{"compound": "cubic Y2O3", "system": "Ni substitutional on Y, charge -2, spin 1/2, on the Y site with 6 O at a mean 2.28 Å, about C1 symmetry, nucleus: Ni with 3 O at 2.01 to 2.06 Å, part of the defect and with the most spin", "method": "r2SCAN on HSE06 geometries", "remark": "not checked against measurements", "nuclear quadrupole coupling constant e²qQ/h of ⁶¹Ni [MHz]": 32.5}